First-principles data

Compound & Symmetry & Theory & Elastic constant C33 [GPa] & Elastic constant C44 [GPa] & Poisson's ratio (Hill average) \\
\hline
intermetallic TiTa$_{4}$Hf$_{5}$ & P4/mmm & r2SCAN meta-GGA & 173.7 & 49.15 & 0.366 \\